Crystal; Symmetry; Case; Method; Remark; Density of electronic states g(E) within roughly 0.4 eV on either side of the Fermi level [states/eV per atom]
Ti5W3C4; R3m; Hf substituting for W (site 3 of 3), 1 in 12; SOGGA; doubtful: the average over energy may be far from the value at the Fermi level itself, and can even change the other way; 0.668
Y₂SbTe; R-3m, #166; neutral antisite Te on the Sb sublattice, 28-atom cell; MS-B86bl; -; 0.398